formula	case	theory	remark	result
amorphous InGaO_x (In/Ga = 1/1)	In atom (bonded to 6 O at 2.09 to 2.34 Å), defect-free, melt-quenched sample 3	r²SCAN	such values missed their lab check, which had only other elements; a learned potential made the glass	¹¹⁵In quadrupolar coupling constant C_Q -199 MHz; electric-field-gradient (EFG) asymmetry η 0.76
amorphous InZnO_x (In/Zn = 1/1)	In atom (bonded to 5 O; 3.20 Å from the defect) at an O vacancy holding one H (charge -1; as H on metal; the missing O was bonded to 2 In and 1 Zn; nearest metals In at 1.6 Å, In at 1.8 Å, Zn at 2.3 Å, In at 3.2 Å and In at 3.3 Å)	r²SCAN	such values missed their lab check, which had only other elements; a learned potential made the glass; the structure isn't a minimum in HSE06; it may ionize in a larger cell; metals trap two of the electrons, and in HSE06 such forms are almost never as stable as charge +1	¹¹⁵In quadrupolar coupling constant C_Q 296 MHz; electric-field-gradient (EFG) asymmetry η 0.74
non-crystalline InGaZnO4	In atom (bonded to 5 O at 2.09 to 2.41 Å), defect-free, melt-quenched sample 6	r²SCAN	such values missed their lab check, which had only other elements; a learned potential made the glass	¹¹⁵In quadrupolar coupling constant C_Q -239 MHz; electric-field-gradient (EFG) asymmetry η 0.17
amorphous oxide with a metal composition of In:Ga:Zn = 1:3:2	In atom (bonded to 6 O; 3.85 Å from the defect) at an O vacancy holding two H (charge 0; as two H on metals; the missing O was bonded to 1 Ga and 3 Zn; nearest metals Ga at 1.8 Å, Zn at 2.0 Å, Zn at 2.2 Å, Zn at 2.2 Å and Ga at 3.0 Å)	LAK on r²SCAN geometries	such values missed their lab check, which had only other elements; a learned potential made the glass; the sign means little, as η is near 1	¹¹⁵In quadrupolar coupling constant C_Q -283 MHz
amorphous oxide with a metal composition of In:Ga:Zn = 2:1:1	In atom (bonded to 5 O at 2.11 to 2.24 Å) (the higher in coupling of 2 such), defect-free, melt-quenched sample 2	r²SCAN	such values missed their lab check, which had only other elements; a learned potential made the glass	¹¹⁵In quadrupolar coupling constant C_Q 231 MHz; electric-field-gradient (EFG) asymmetry η 0.36
amorphous oxide with a metal composition of In:Ga:Zn = 2:2:1	In atom (bonded to 6 O at 2.01 to 2.57 Å), defect-free, melt-quenched sample 7	r²SCAN	such values missed their lab check, which had only other elements; a learned potential made the glass	¹¹⁵In quadrupolar coupling constant C_Q -378 MHz; electric-field-gradient (EFG) asymmetry η 0.52
amorphous InGaO_x (In/Ga = 3/1)	In atom (bonded to 6 O at 2.06 to 2.34 Å), defect-free, melt-quenched sample 4	HSE06 on r²SCAN geometries	such values missed their lab check, which had only other elements; a learned potential made the glass	¹¹⁵In quadrupolar coupling constant C_Q -145 MHz
amorphous In-Ga-Zn oxide (In:Ga:Zn = 2:3:1)	In atom (bonded to 6 O at 2.08 to 2.40 Å), defect-free, quenched sample 1	r²SCAN with semicore states	such values missed their lab check, which had only other elements; a learned potential made the glass	¹¹⁵In quadrupolar coupling constant C_Q 357 MHz